Formula & System & Method & Remark & ε(0/-2) − E_VBM (orthorhombic Hf0.5Zr0.5O2) [eV] \\
\hline
near-interface O interstitial in the o-Hf0.5Zr0.5O2(100)/a-SiO2 stack & 4.8 Å into the amorphous SiO2 from interface 1, bonded to 2 Si at charge 0, bonded to 2 Si at charge -2 & HISS & one site in one model; the defect moves or rebonds away from this site; its depth differs with its charge; the same calculation in HSE06 missed its lab check & 3.91 \\